Calculated properties

At the WC level, Hg2ZnCdSe3Te (Cm) shows an energy of mixing from CdZn3Se3Te and CdHg3Se3Te in the Cm structure of 10.31 meV/atom.